First-principles data

Zr2SSeTe2 in P3m1
functional: rev-vdW-DF2
elastic modulus C33: 39.31 GPa
elastic modulus C44: 11.81 GPa
Poisson's ratio (Hill): 0.231

NaCaLaBr₆ in P3
functional: DFT (PBEsol)
elastic modulus C33: 48.57 GPa
elastic modulus C44: 21.60 GPa
Poisson's ratio (Hill): 0.313
v_L (polycrystal): 3.458 km/s
transverse acoustic velocity v_T in polycrystalline form: 1.804 km/s
Debye characteristic temperature from elastic data: 200.0 K

NbAl5 in R-3c
functional: DFT (PBEsol)
elastic modulus C33: 271.9 GPa
elastic modulus C44: 99.47 GPa
Poisson's ratio (Hill): 0.191
v_L (polycrystal): 7.618 km/s
transverse acoustic velocity v_T in polycrystalline form: 4.709 km/s
Debye characteristic temperature from elastic data: 612.8 K

BaMgPF in P4/nmm
functional: DFT (PBEsol)
elastic modulus C33: 69.07 GPa
elastic modulus C44: 30.91 GPa
Poisson's ratio (Hill): 0.250
v_L (polycrystal): 4.782 km/s
transverse acoustic velocity v_T in polycrystalline form: 2.760 km/s
Debye characteristic temperature from elastic data: 328.1 K

CaAu3B in P4mm
functional: DFT (PBEsol)
elastic modulus C33: 189.3 GPa
elastic modulus C44: 2.59 GPa
Poisson's ratio (Hill): 0.438

Hf₂PtS₃Se₃ in P3m1
functional: rVV10
elastic modulus C33: 42.49 GPa
elastic modulus C44: 14.23 GPa
Poisson's ratio (Hill): 0.232
hole effective mass (harmonic mean over directions): 0.265 m0

PtAg₃ in P6₃/mmc
functional: DFT (PBEsol)
elastic modulus C33: 248.3 GPa
elastic modulus C44: 36.68 GPa
Poisson's ratio (Hill): 0.364
v_L (polycrystal): 3.999 km/s
transverse acoustic velocity v_T in polycrystalline form: 1.846 km/s
Debye characteristic temperature from elastic data: 245.0 K

Hf₃SnSe₅Te₃ in P3m1
functional: rVV10
elastic modulus C33: 40.09 GPa
elastic modulus C44: 7.64 GPa
Poisson's ratio (Hill): 0.282

ZrOs in R3̄m
functional: DFT (PBEsol)
elastic modulus C33: 353.1 GPa
elastic modulus C44: 114.7 GPa
highest Γ-point phonon frequency of the simulation cell: 228.3 cm-1
Poisson's ratio (Hill): 0.298
v_L (polycrystal): 5.201 km/s
transverse acoustic velocity v_T in polycrystalline form: 2.791 km/s

TiNb₂Pt in P4₂/mmc
functional: DFT (PBEsol)
elastic modulus C33: 387.0 GPa
elastic modulus C44: 75.14 GPa
Poisson's ratio (Hill): 0.297
v_L (polycrystal): 5.609 km/s
transverse acoustic velocity v_T in polycrystalline form: 3.013 km/s
Debye characteristic temperature from elastic data: 393.6 K

lithium thioindate (LiInS₂) in R3̄m
functional: PBEsol+D3
elastic modulus C33: 88.43 GPa
elastic modulus C44: 38.75 GPa
Poisson's ratio (Hill): 0.209
v_L (polycrystal): 5.179 km/s
transverse acoustic velocity v_T in polycrystalline form: 3.141 km/s
Debye characteristic temperature from elastic data: 393.6 K

In₃GaSe₂S₂ in R3m
functional: rVV10
elastic modulus C33: 38.96 GPa
elastic modulus C44: 10.21 GPa
Poisson's ratio (Hill): 0.276